First-principles data

a-In–Ga–Zn–O with cation ratio In:Ga:Zn = 2:3:1, H atom (neighbours Zn at 1.82 Å (which has 3 O), In at 2.05 Å (5 O); nearest O at 2.47 and 2.51 Å) at an O vacancy with one H 2.5 Å away (charge -1; as H on metal; the missing O was bonded to 2 In, 1 Ga and 1 Zn; the metals nearest to the vacant site are In at 1.6 Å, Ga at 1.7 Å, Zn at 2.3 Å, In at 2.6 Å and In at 3.5 Å) | LAK on r2SCAN geometries (remark: such values missed their lab check, which had only other elements; a learned potential made the glass; metals trap two of the electrons, and in HSE06 such forms are almost never as stable as charge +1) | ²H quadrupole coupling constant C_Q: 0.035 MHz | EFG asymmetry parameter η: 0.54
non-crystalline In-Zn oxide of metal composition In:Zn = 5:1, H atom (neighbours In at 1.83 Å (which has 4 O), In at 2.20 Å (5 O); nearest O at 2.75 and 2.78 Å) at an O vacancy holding one H (charge +1; as H on metal; the missing O was bonded to 3 In; nearest metals In at 2.0 Å, In at 2.3 Å, In at 2.3 Å, Zn at 3.0 Å and In at 3.4 Å) | HSE06 on r2SCAN geometries (remark: such values missed their lab check, which had only other elements; a learned potential made the glass) | ²H quadrupole coupling constant C_Q: 0.047 MHz | EFG asymmetry parameter η: 0.46
amorphous In-Zn oxide (In:Zn = 1:2), H atom (of a hydroxyl; nearest O at 0.975 and 2.13 Å; its O has Zn at 1.99 Å (which has 4 O), Zn at 2.14 Å (5 O), In at 2.39 Å (6 O)) at interstitial H (charge -1; as a hydroxyl; nearest metals Zn at 2.4 Å, In at 2.5 Å, Zn at 2.6 Å, In at 2.7 Å and Zn at 2.7 Å) | DFT-r2SCAN (remark: such values missed their lab check, which had only other elements; a learned potential made the glass; it may ionize in a larger cell; metals trap two of the electrons, and in HSE06 such forms are almost never as stable as charge +1) | ²H quadrupole coupling constant C_Q: 0.269 MHz | EFG asymmetry parameter η: 0.04
non-crystalline In-Ga oxide of metal composition In:Ga = 1:2, H atom (neighbours Ga at 1.69 Å (which has 4 O), In at 1.91 Å (5 O); nearest O at 2.41 and 2.56 Å) at interstitial H (charge -1; as H on metal; nearest metals Ga at 1.7 Å, In at 1.9 Å, Ga at 3.1 Å, Ga at 3.2 Å and In at 3.2 Å) | DFT-r2SCAN (remark: such values missed their lab check, which had only other elements; a learned potential made the glass; usually not the lowest form at this charge; includes a lasting rearrangement of the glass) | ²H quadrupole coupling constant C_Q: 0.078 MHz | EFG asymmetry parameter η: 0.14
amorphous In-Ga-Zn oxide (In:Ga:Zn = 4:1:1), H atom (neighbours In at 1.94 Å (which has 5 O), In at 2.01 Å (5 O); nearest O at 2.73 and 2.77 Å) at an O vacancy holding one H (charge +1; as H on metal; the missing O was bonded to 4 In; nearest metals In at 2.1 Å, In at 2.3 Å, In at 2.5 Å, In at 2.6 Å and Ga at 3.3 Å) | DFT-r2SCAN (remark: such values missed their lab check, which had only other elements; a learned potential made the glass) | ²H quadrupole coupling constant C_Q: -0.027 MHz | EFG asymmetry parameter η: 0.69
amorphous In-Ga oxide (In:Ga = 1:5), H atom (neighbours Ga at 1.74 Å (which has 4 O), Ga at 1.77 Å (4 O); nearest O at 2.41 and 2.42 Å) at an O vacancy with two H 4.2 and 7.2 Å away (charge +2; as one H on metal and a hydroxyl; the missing O was bonded to 3 Ga; the metals nearest to the vacant site are Ga at 1.9 Å, Ga at 2.2 Å, Ga at 2.3 Å, Ga at 3.0 Å and Ga at 3.0 Å) | LAK on r2SCAN geometries (remark: such values missed their lab check, which had only other elements; a learned potential made the glass) | ²H quadrupole coupling constant C_Q: -0.042 MHz | EFG asymmetry parameter η: 0.89
amorphous In-Ga-Zn oxide (In:Ga:Zn = 1:4:1), H atom (of a hydroxyl; nearest O at 0.974 and 2.01 Å; its O has In at 2.11 Å (which has 5 O), In at 2.17 Å (5 O)) at interstitial H (charge -1; as a hydroxyl; nearest metals Ga at 2.5 Å, In at 2.7 Å, In at 2.8 Å, In at 3.2 Å and Ga at 3.2 Å) | HSE06 on r2SCAN geometries (remark: such values missed their lab check, which had only other elements; a learned potential made the glass; metals trap two of the electrons, and in HSE06 such forms are almost never as stable as charge +1) | ²H quadrupole coupling constant C_Q: 0.270 MHz | EFG asymmetry parameter η: 0.09
amorphous Ga-Zn oxide (Ga:Zn = 1:1), H atom (neighbours Zn at 1.61 Å (which has 3 O), Zn at 1.67 Å (3 O); nearest O at 2.67 and 2.82 Å) at an O vacancy holding two H (charge 0; as two H on metals; the missing O was bonded to 2 Ga and 1 Zn; nearest metals Ga at 1.7 Å, Ga at 2.9 Å, Ga at 3.1 Å, Zn at 3.6 Å and Ga at 3.7 Å) | HSE06 on r2SCAN geometries (remark: such values missed their lab check, which had only other elements; a learned potential made the glass; includes a lasting rearrangement of the glass; the sign means little, as η is near 1) | ²H quadrupole coupling constant C_Q: -0.050 MHz | EFG asymmetry parameter η: 0.97
InGaZnO4 in the amorphous state, H atom (neighbours Ga at 1.69 Å (which has 4 O), In at 1.98 Å (4 O); nearest O at 2.40 and 2.48 Å) at an O vacancy holding one H (charge -1; as H on metal; the missing O was bonded to 1 In, 1 Ga and 1 Zn; nearest metals Ga at 1.7 Å, Zn at 1.7 Å, In at 2.4 Å, Ga at 2.6 Å and In at 2.9 Å) | LAK on r2SCAN geometries (remark: such values missed their lab check, which had only other elements; a learned potential made the glass; it may ionize in a larger cell; metals trap two of the electrons, and in HSE06 such forms are almost never as stable as charge +1) | ²H quadrupole coupling constant C_Q: 0.074 MHz | EFG asymmetry parameter η: 0.17
amorphous In-Ga-Zn oxide (In:Ga:Zn = 2:1:3), H atom (of a hydroxyl; nearest O at 0.985 and 1.70 Å; its O has Ga at 1.89 Å (which has 5 O), Zn at 1.95 Å (4 O)) at interstitial H (charge -1; as a hydroxyl; nearest metals Zn at 2.4 Å, Zn at 2.5 Å, Ga at 2.5 Å, In at 2.8 Å and Ga at 3.0 Å) | HSE06 on r2SCAN geometries (remark: such values missed their lab check, which had only other elements; a learned potential made the glass; metals trap two of the electrons, and in HSE06 such forms are almost never as stable as charge +1; includes a lasting rearrangement of the glass) | ²H quadrupole coupling constant C_Q: 0.226 MHz | EFG asymmetry parameter η: 0.11
a-In–Ga–Zn–O with cation ratio In:Ga:Zn = 5:1:6, H atom (neighbours In at 1.71 Å (which has 4 O), Zn at 2.05 Å (4 O); nearest O at 2.31 and 2.39 Å) at an O vacancy with one H 3.3 Å away (charge -1; as H on metal; the missing O was bonded to 2 In and 2 Zn; the metals nearest to the vacant site are In at 1.6 Å, Zn at 1.8 Å, Zn at 2.0 Å, Zn at 2.3 Å and Zn at 3.6 Å) | HSE06 on r2SCAN geometries (remark: such values missed their lab check, which had only other elements; a learned potential made the glass; it may ionize in a larger cell; metals trap two of the electrons, and in HSE06 such forms are almost never as stable as charge +1) | ²H quadrupole coupling constant C_Q: 0.077 MHz | EFG asymmetry parameter η: 0.03
non-crystalline In-Ga oxide of metal composition In:Ga = 1:1, H atom (neighbours In at 1.77 Å (which has 5 O), In at 2.15 Å (6 O); nearest O at 2.54 and 2.58 Å) at interstitial H (charge -1; as H on metal; nearest metals In at 1.8 Å, In at 2.1 Å, Ga at 2.7 Å, In at 3.2 Å and Ga at 3.4 Å) | DFT-r2SCAN (remark: such values missed their lab check, which had only other elements; a learned potential made the glass; usually not the lowest form at this charge; includes a lasting rearrangement of the glass) | ²H quadrupole coupling constant C_Q: 0.056 MHz | EFG asymmetry parameter η: 0.28
a-In–Ga–Zn–O with cation ratio In:Ga:Zn = 2:1:1, H atom (of a hydroxyl; nearest O at 0.973 and 2.26 Å; its O has In at 2.18 Å (which has 5 O), In at 2.30 Å (6 O), In at 2.31 Å (5 O); H at 2.28 Å) at an O vacancy holding two H (charge +2; as one H on metal and a hydroxyl; the missing O was bonded to 1 In, 2 Ga and 1 Zn; nearest metals Ga at 1.7 Å, Zn at 2.0 Å, In at 2.2 Å, Ga at 2.9 Å and In at 3.8 Å) | DFT-r2SCAN (remark: such values missed their lab check, which had only other elements; a learned potential made the glass) | ²H quadrupole coupling constant C_Q: 0.275 MHz | EFG asymmetry parameter η: 0.02
a-In–Ga–Zn–O with cation ratio In:Ga:Zn = 3:1:1, H atom (neighbours In at 1.93 Å (which has 5 O), In at 1.99 Å (5 O); nearest O at 2.63 and 2.69 Å) at an O vacancy holding two H (charge +2; as one H on metal and a hydroxyl; the missing O was bonded to 3 In and 1 Zn; nearest metals In at 2.1 Å, In at 2.2 Å, Zn at 2.7 Å, In at 2.7 Å and Zn at 2.9 Å) | DFT-r2SCAN (remark: such values missed their lab check, which had only other elements; a learned potential made the glass; the sign means little, as η is near 1) | ²H quadrupole coupling constant C_Q: 0.030 MHz | EFG asymmetry parameter η: 0.93
a-In–Ga–Zn–O with cation ratio In:Ga:Zn = 1:3:6, H atom (neighbours Zn at 1.58 Å (which has 3 O), In at 2.23 Å (5 O); nearest O at 2.47 and 2.54 Å) at interstitial H (charge -1; as H on metal; nearest metals Zn at 1.6 Å, In at 2.2 Å, Zn at 2.6 Å, Ga at 2.7 Å and Ga at 3.1 Å) | LAK on r2SCAN geometries (remark: such values missed their lab check, which had only other elements; a learned potential made the glass; usually not the lowest form at this charge; includes a lasting rearrangement of the glass) | ²H quadrupole coupling constant C_Q: 0.079 MHz | EFG asymmetry parameter η: 0.10
a-In–Ga–Zn–O with cation ratio In:Ga:Zn = 1:1:2, H atom (neighbours Zn at 1.58 Å (which has 3 O), Ga at 1.72 Å (4 O); nearest O at 2.54 and 2.57 Å) at an O vacancy holding one H (charge -1; as H on metal; the missing O was bonded to 1 In, 1 Ga and 2 Zn; nearest metals In at 1.7 Å, Zn at 2.1 Å, Zn at 2.2 Å, Ga at 2.6 Å and Ga at 3.5 Å) | DFT-r2SCAN (remark: such values missed their lab check, which had only other elements; a learned potential made the glass; metals trap two of the electrons, and in HSE06 such forms are almost never as stable as charge +1) | ²H quadrupole coupling constant C_Q: 0.098 MHz | EFG asymmetry parameter η: 0.15